Q: What does PBEsol give for substitutional Ta on the Ti site in Mn3NbTi2 (P4/mmm, No. 123) (1-in-8 replacement)?
A: The energy of substitution is -0.08 eV.

Task: estimate the HSE06 result for GaInPSb (P3m1, No. 156).
Answer: calculated largest eigenvalue gap in the neighborhood of the Fermi level 0.569 eV and calculated energy separation between the highest filled and lowest empty states 0.569 eV

Task: estimate the r2SCAN result for a sheet of RhTeBr (P3m1) (1 layer) (remark: doubtful: it includes the strain energy of another functional's geometry).
Answer: formation energy from the elements -0.61 eV atom⁻¹

Task: estimate the vdW-DF2 result for Cr5V4 (C2/m, No. 12).
Answer: average volume per atom 12.9 Å^3/atom

Task: estimate the r2SCAN result for germanium dioxide(100) (Pnma, No. 62) (9.7 Å thick film).
Answer: EA 4.07 eV

Q: What does PBEsol give for In5Ag (Cmmm, No. 65)?
A: The mean density of states in a window of roughly ±0.2 eV centred on EF is 0.418 states/eV per atom.

Q: What does HSE06 give for CoLa2Ba2Te2O12 (R-3, No. 148)?
A: The calculated VBM–CBM gap is 4.11 eV.

Task: estimate the r2SCAN+D3(BJ) result for cerium monoxide (Fm-3m, No. 225) (remark: doubtful: it includes the strain energy of another functional's geometry).
Answer: formation energy from the elements -3.15 eV atom⁻¹

Q: What does r2SCAN give for neutral Ru on the Pt site (next to 8 Pt and 4 Ru) in Pt3Ru4 (I4/mmm, No. 139) (periodic cell with 35 atoms)?
A: The mean density of states in a window of roughly ±0.4 eV centred on EF is 0.902 states/eV per atom.

Q: What does PBEsol give for ZnCu3(10-10) (P63/mmc, No. 194) (8.8 Å thick film)?
A: The surface energy per unit area is 1.46 J/m2.

Task: estimate the r2SCAN result for substitutional As on the O site (site 3 of 4) in Na2H2Ni3P2O10 (P-1, No. 2) (1-in-20 replacement).
Answer: calculated largest eigenvalue gap in the neighborhood of the Fermi level 1.145 eV and calculated energy separation between the highest filled and lowest empty states 1.145 eV

Q: What does PET-OMat-S (machine-learned potential) give for the neutral P vacancy in Ba2Ca2PBiO (I4mm, No. 107) (relative to the pure elements, supercell of 35 atoms)?
A: The ΔEf is 3.48 eV.

Task: estimate the PET-OMAD-S (machine-learned potential) result for substitutional As on the Ru site (site 2 of 2) in 9R-barium ruthenate (1-in-6 replacement).
Answer: energy of substitution 0.11 eV

Q: What does PET-OMat-S (machine-learned potential) give for TaGe (F-43m, No. 216)?
A: The average volume per atom is 24.9 Å^3/atom.

Q: What does MACE-MPA-0+D3(BJ) (machine-learned potential) give for Sn substituting for In in In4PAs2Sb (I-42m) (1 in 16)?
A: The energy of substitution is 0.63 eV.

Q: What does PBEsol give for gallium vanadate (C2/m, No. 12)?
A: The bulk modulus B is 159 GPa.